Calculated properties

When a neutral Ru vacancy (V_Ru) (next to 8 Ru, 2 Ta and 2 Ti) in TiTaRu₆ (space group P4/mmm) (32-atom cell, from the pure elements) is calculated with PET-OMat-S (machine-learned potential), the formation energy is 1.86 eV.

When Fe₂Pt₄Ni₃ (space group C2/m) is calculated with EAM (force field), the bulk modulus is 204 GPa.

When a neutral Tc vacancy (V_Tc) in TcF₂Cl₂ (space group Cmmm) (30-atom cell) is calculated with r2SCAN+rVV10, the DOS within ~0.4 eV of EF is 0.663 states/eV per atom.

We ran HSE06 on the (010) surface of Ag3AuS2 (space group Ibam) (6.3 Å film) and found that its IP is 5.55 eV.

We ran PET-OMat-S (machine-learned potential) on Ag4TeSe3S2 (space group Cm) (remark: doubtful: the cell and its end members may not have kept one structure) and found that its Ag₄TeSe₅–Ag₄TeS₅ mixing energy (I4/m endmembers as reference) is 3.927 meV atom⁻¹.

We ran HSE06 on a Ni-on-Li substitution (Ni_Li) (site 1 of 2) in Li₂PbGeCl₆ (space group R3) (1 in 6) (remark: doubtful) and found that its calculated largest gap near EF is 2.029 eV.

When a neutral Cu vacancy (next to 12 Au) in Au8Cu3 (space group C2/m) (33-atom cell) is calculated with r2SCAN, the DOS within ~0.4 eV of EF is 0.280 states/eV per atom.

When the (110) Pb₃Sn₂SeTe₄ surface (space group I4/mmm) (9.5 Å film) is calculated with HISS, the CBM depth below vacuum is 3.72 eV.

We ran rev-vdW-DF2 on PdCuZnAl (space group P4mm) (remark: doubtful: it includes the strain energy of another functional's geometry) and found that its E_form is -0.44 eV/atom.

When the (010) InAuZrTe₃ surface (space group Cmcm) (22.4 Å film) is calculated with PBEsol, the surface energy σ is 0.15 J m⁻².

We ran WC on a Fe-on-Al substitution (Fe_Al) in gamma′-Ni₃Al (space group Pm3̄m) (25% Fe) and found that its DOS within ~0.4 eV of EF is 0.842 states/eV per atom, its spin polarisation of the electronic states near the Fermi level is -33.46 %, its net spin magnetization integrated over the cell is 7.278 μB and its largest atomic spin magnetic moment is 2.862 μB.

We ran SG4 on PtAu (space group Pmmn) and found that its DOS within ~0.4 eV of EF is 0.979 states/eV per atom.